DFT results

Task: estimate the r2SCAN+U result for CrFeMgO$_4$ in No. 91 (600 K).
Answer: third-order anharmonic force in classically sampled thermal configurations as a percent of the harmonic force 22, percentage share of four-phonon interactions in the scattering of heat-conducting phonons 5 and percentage contribution of tunneling to thermal conductivity 6